| Compound | Space group | Method | Remark | Highest-frequency Γ mode without LO–TO splitting [cm-1] |
|---|---|---|---|---|
| Li2Ba2US5 | C2/m | r2SCAN meta-GGA | without LO-TO splitting | 452 |
| SnMo(PO4)2 | C2/m | r2SCAN+U | has imaginary modes; without LO-TO splitting | 1173 |